r2SCAN+rVV10 run on rhombohedral Sb [No. 166] finished: exfoliation energy per unit area = 23.2 meV/Å², E_exf (no vdW term) = 8.9 meV/Å²
r²SCAN run on ZnAlPS [R3m] finished: κ_ph,a (300 K, r2SCAN BTE) = 22.69 W m⁻¹ K⁻¹, b-axis κ_l at T = 300 K obtained by solving the BTE with the r²SCAN functional = 22.69 W m⁻¹ K⁻¹, c-axis lattice thermal conductivity at 300 K from the Boltzmann transport equation with r2SCAN = 19.49 W m⁻¹ K⁻¹, mean free path above which phonons carry half of the heat at 300 K (Boltzmann transport, r²SCAN) = 158.6 nm, directionally averaged lattice thermal conductivity κ_l at 300 K for a monoisotopic composition (Peierls–Boltzmann equation, r2SCAN) = 22.44 W m⁻¹ K⁻¹, 4ph scattering rate Γ_4ph normalised by the total rate for heat-carrying modes at 300 K (BTE with r2SCAN force constants) = 8.4 %
Meep, on r2SCAN run on TaW [No. 227], gap: HSE06, wavelength: 193, period: 100, width: 30, height: 150 finished: wire grid polarizer contrast ratio at 193 nm = 22.7 dB, transmittance of the wire-grid polariser at a wavelength of 193 nm = 47 %
r2SCAN+rVV10 run on Nb2O2(Se2O5)(SeO3)2 [No. 1] finished: total magnetic moment per atom = 0.00 μ_B/atom
r2SCAN+rVV10 run on CuSbS3 [R-3] finished: ΔE_f = -0.25 eV atom⁻¹
r2SCAN+rVV10 run on FeCo5Ga2 [No. 139] finished: ΔE_f = -0.14 eV atom⁻¹
HSE06 run on NaAlSnSe4 [No. 82] finished: total magnetic moment per atom = 0.00 μ_B/atom
r2SCAN+U run on Li5Ni3Ti2O10 [No. 2] finished: K_0 = 135 GPa
r2SCAN+rVV10 with the gap of HSE06, with independent particles run on CuMg2GaSe4 [No. 121] finished: imaginary part of the film's refractive index at 633 nm = 0.00, film n at 633 nm = 2.56
r2SCAN, for the best-conducting or the mean polarisation run on Co3NiSi8 [No. 221] (remark: above a zero of ε1 at 1.75 eV that is too damped to count) finished: energy ħω_pl of the lowest plasma resonance (highest-conductivity or mean polarisation) = 21.12 eV
r²SCAN run on LaNb7O12 [P21/c] finished: calculated band gap = 0.61 eV
Boltzmann equation in r2SCAN+rVV10 run on Ga4GeSb2Se [I-42m] finished: fractional contribution of intermode tunnelling to κ_ph at T = 300 K from the phonon Boltzmann equation in r2SCAN = 1.18 %, max/min LTC anisotropy at 300 K (DFT-r2SCAN + BTE) = 1.07, minimum principal component of κ_ph(300 K) from the BTE at the r²SCAN level = 9.41 W m⁻¹ K⁻¹, mean fractional phonon linewidth ⟨Γ/ω⟩ at T = 300 K from vdW-corrected r²SCAN = 0.9 %, Tr(κ_L)/3 at 300 K from DFT (r2SCAN) and the Boltzmann transport equation = 9.86 W m⁻¹ K⁻¹
HSE06 run on La(CN2)Cl [No. 11] finished: calculated band gap = 4.66 eV
r2SCAN with the gap of HSE06, with independent particles run on Dy6IrO12 [R-3] finished: imaginary part of the film's refractive index at 248 nm = 0.07, film n at 248 nm = 2.09
r2SCAN+U run on Ba3Fe2O5 [No. 71] finished: shear modulus μ = 45 GPa, Young's modulus of elasticity = 117 GPa
r2SCAN, harmonic run on Y2HfO5 [Cmcm] finished: lowest Γ-point optical phonon frequency (r2SCAN, negative if imaginary) = 74 1/cm, highest Γ-point phonon frequency without LO-TO splitting (r2SCAN) = 715 1/cm, ω_min at cell-doubling q-points (r2SCAN, negative if imaginary) = 33 1/cm, largest imaginary phonon frequency (r2SCAN, given as negative, 0 if none) = 0 1/cm, upper limit of the r2SCAN phonon spectrum = 771 1/cm, average phonon frequency (r2SCAN) = 334 1/cm